Computed values

## Zr2Sn in I4/mmm, no. 139
PET-MAD-S 1.6 (machine-learned potential) results
energy of formation: -0.57 eV per atom

## ScCu2GeP in I4mm, no. 107
r2SCAN results
energy of formation: -0.48 eV per atom

## La2RhIn8 in P4/mmm, no. 123
r2SCAN results
energy of formation: -0.59 eV per atom

## CuAg6Sb2 in P-62m, no. 189
r2SCAN results
energy of formation: 0.16 eV per atom

## IrCoNi2Al4 in Amm2, no. 38
PET-OMat-S (machine-learned potential) results
energy of formation: -0.70 eV per atom

## CaSnS2 in Imma, no. 74
PET-OMat-S+D3(BJ) (machine-learned potential) results
energy of formation: -1.42 eV per atom

## CdF2, 2D form
PET-MAD-S 1.6 (machine-learned potential) results
energy of formation: -2.36 eV per atom

## Ca3La6BC2Ge3 in C2/m
PBEsol results
energy of formation: -0.27 eV per atom

## InZrN2 in Fd-3m, no. 227
MACE-MPA-0 (machine-learned potential) results
energy of formation: -0.51 eV per atom

## HNiO2 in Pmn21, no. 31
RPA@r²SCAN results
energy of formation: -0.90 eV per atom
experiment: HNiO2 (phase not stated): formation enthalpy = -391.2 kJ/mol, or -1.014 eV/atom (298 K)

## MnCo2Ga3 in P4/mmm, no. 123
HSE06 results
remark: doubtful
energy of formation: -0.14 eV per atom

## PtIr5Al6 in Cmmm, no. 65
PBEsol results
energy of formation: -0.93 eV per atom

## Ga2Al2P3Sb in R3m, no. 160
MS2 results
energy of formation: -0.40 eV per atom

## Co3Ni4Pd in P2/m, no. 10
PBEsol results
energy of formation: 0.03 eV per atom

## CaMgAu4 in F-43m, no. 216
r2SCAN results
remark: doubtful: it includes the strain energy of another functional's geometry
energy of formation: -0.49 eV per atom

## Pd5SnGe in P4/mmm, no. 123
r2SCAN results
energy of formation: -0.53 eV per atom

## HgPb2SnS4 in Cmmm
SCAN results
remark: doubtful: it includes the strain energy of another functional's geometry
energy of formation: -0.36 eV per atom

## MnRh2TeO8 in P2/m, no. 10
r2SCAN results
energy of formation: -1.26 eV per atom

## Sc3SnO in Pm-3m, no. 221
PBEsol results
energy of formation: -1.63 eV per atom

## Nb5Zn in P4/mmm, no. 123
MACE-MPA-0 (machine-learned potential) results
energy of formation: 0.04 eV per atom

## In4NAs2Sb in P-4m2
WC results
remark: doubtful: it includes the strain energy of another functional's geometry
energy of formation: 0.05 eV per atom

## Ni2CuIn2 in P-3m1, no. 164
HSE06 results
remark: doubtful: it includes the strain energy of another functional's geometry
energy of formation: -0.09 eV per atom

## RuFe2AlC in P4/mmm, no. 123
MACE-MPA-0 (machine-learned potential) results
energy of formation: -0.15 eV per atom

## PbRhF6 in R-3m, no. 166
SevenNet-0 (machine-learned potential) results
energy of formation: -1.81 eV per atom

## Ag7Cu in Fm-3m, no. 225
HSE06 results
remark: doubtful: it includes the strain energy of another functional's geometry
energy of formation: 0.06 eV per atom

## Ti3S4Se2 in P3m1, no. 156
vdW-DF2 results
remark: doubtful: it includes the strain energy of another functional's geometry
energy of formation: -1.22 eV per atom

## Fe4CoGa2 in R-3m
LDA results
energy of formation: -0.16 eV per atom

## Ti3VC2P2 in P-6m2, P-6m2 order with 20% unlike pairs
TM results
remark: doubtful: it includes the strain energy of another functional's geometry
energy of formation: -1.03 eV per atom

## Hf3TaTi4 in P4/mmm
MACE-MPA-0 (machine-learned potential) results
energy of formation: 0.11 eV per atom

## Ba2Ag2HfSe4S in Cm
PET-OMAD-S (machine-learned potential) results
energy of formation: -1.27 eV per atom

## InGa3Al3As7 in R3m
r²SCAN+D3(BJ)-ATM+SOC results
remark: doubtful: it includes the strain energy of another functional's geometry
energy of formation: -0.49 eV per atom

## Ru2Si in P63/mmc, no. 194
PBEsol results
energy of formation: -0.19 eV per atom